Computed values

MnNi₆Rh (No. 69)
functional: MACE-MPA-0 (machine-learned potential)
volume: 11.7 Å³/atom

MgHg2Zn2Te5 (C2221)
functional: GGA-PBEsol
volume: 31.6 Å³/atom

BiNi₂Sn (No. 156)
functional: r²SCAN
volume: 18.1 Å³/atom

BaDyIO₆ (No. 149)
functional: SCAN+rVV10
volume: 16.6 Å³/atom

Ne (Im-3m), +2% biaxial strain in the (001) plane
functional: r²SCAN+D3(BJ)
remark: doubtful: two programs disagree under rVV10
volume: 17.6 Å³/atom

Zr6SiP2 (P-62m)
functional: r²SCAN
volume: 19.1 Å³/atom

Pb6STe5 (C2/m), -2% biaxial strain in the (010) plane
functional: GFN1-xTB (tight binding)
volume: 28.0 Å³/atom

CsICl6 (R-3)
functional: PET-MAD-S 1.6 (machine-learned potential)
volume: 32.1 Å³/atom

NbPd₄Ta (No. 65), +2% biaxial strain in the (001) plane
functional: r²SCAN
volume: 16.3 Å³/atom

HgSnTe₄Zn₂ (No. 12)
functional: r²SCAN
volume: 26.7 Å³/atom

PtTiV₃Zr (No. 160)
functional: PET-OMat-S (machine-learned potential)
volume: 16.0 Å³/atom

AlMo₄W (No. 12)
functional: GGA-PBEsol
volume: 15.2 Å³/atom

La₂O₂Ta₂TiZn (No. 115)
functional: HSE
volume: 21.4 Å³/atom

RhZn7 (Fm-3m)
functional: DFT-LDA
volume: 13.0 Å³/atom

Pb₃Si₃Sn₂ (No. 38)
functional: revTPSS
volume: 31.5 Å³/atom

CH₄N₂O (No. 18)
functional: PET-MAD-S 1.6+D3(BJ) (machine-learned potential)
volume: 8.2 Å³/atom